| Crystal | Space group | System | experiment | Functional | Remark | Result |
|---|---|---|---|---|---|---|
| Ba3SrNb2O9 | P-3m1 | -1.2% biaxial strain in the (0001) plane | - | DFT (PBEsol) | - | E(ε) − E(0) 2.707 meV atom⁻¹; mean in-plane normal stress in the tension-positive convention -2.381 GPa |
| CdHOBr | P63mc | - | - | LAK | - | calculated Eg (direct) 2.237 eV |
| BiSb3STe5 | Pm | - | - | HSE06+D3(BJ) | - | mean atomic volume 29.5 Å³ per atom |
| PdCs2H2 | I4/mmm | - | - | TM | - | mean atomic volume 25.4 Å³ per atom |
| PbO2 | C2/m | - | - | AM05 | - | density of electronic states g(E) within roughly 0.2 eV on either side of the Fermi level 0.116 states/eV per atom |
| Pd2LaBaP2 | C2/m | - | - | hybrid DFT (HSE06) | - | calculated band gap 0.00 eV |
| Zr2Ta3TiN6 | R32 | - | - | DFT (PBEsol) | - | electron-phonon resistivity at 300 K 25.5 μΩ·cm |
| Mg3HfZr2Ir3Al3 | Imm2 | - | - | vdW-DF3-opt1 | - | calculated band gap 0.93 eV |
| GaV5 | Cmmm | - | - | DFT (PBEsol) | - | E_form -0.13 eV per atom |
| InHgSbS | Cm | - | - | hybrid DFT (HSE06) | doubtful: the k-mesh, or the interpolation on it, may be too coarse | calculated band gap 0.16 eV |
| LaYMn2Co2P4 | C222 | - | - | DFT (PBEsol) | - | mean atomic volume 14.4 Å³ per atom |
| Au5Ta | C2/m | - | - | DFT (PBEsol) | - | softest optical mode frequency at q = 0 (negative if unstable) 42.88 1/cm |
| ZnLuPO | R-3m | - | - | MACE-MPA-0+D3(BJ) (machine-learned potential) | - | bulk modulus K 121 GPa |
| Heusler MnCo2Si | Fm-3m | - | ordered moment 3.57 μB (Heusler, for Mn) | WC | - | density of electronic states g(E) within roughly 0.2 eV on either side of the Fermi level 0.309 states/eV per atom; average band velocity magnitude at EF 5.031 10⁵ m/s; spin polarization near the Fermi level 99.22 %; maximum local spin moment 2.879 μ_B |
| InGa2Se2 | R3m | - | - | PET-OMat-S (machine-learned potential) | - | shear modulus (VRH average) 20.35 GPa; isotropic Young's modulus in the Voigt–Reuss–Hill (VRH) scheme 52.24 GPa; νH 0.283; longitudinal wave velocity of the polycrystalline aggregate 3.441 km/s; aggregate shear-wave velocity VS 1.891 km/s; elastic Debye temperature θD 217.4 K |
| BaIn2SnO6 | R3 | - | - | r²SCAN+D3(BJ) | doubtful: it includes the strain energy of another functional's geometry | E_form -2.10 eV per atom |